Formula & System & Theory & Remark & log10 of the forward rate coefficient in s⁻¹ at 200 °C & log10 of the forward rate coefficient in s⁻¹ at 300 °C & log10 of the forward rate coefficient in s⁻¹ at 400 °C \\
\hline
Ru(dmbd)(CO)3* → Ru(CH3C(CH)C(CH2)CH3)(CO)3* + H* on Ru(10-15) + 5.9 CO/nm² & 1.69 nm² cell, dmbd: 2,3-dimethylbutadiene & harmonic transition-state theory on optB88-vdW//rev-vdW-DF2 & the same calculation in rev-vdW-DF2 missed its lab check on clean surfaces' barriers; may be too fast, as any rise to the separated fragments isn't counted & 6.9 & 8.1 & 8.9 \\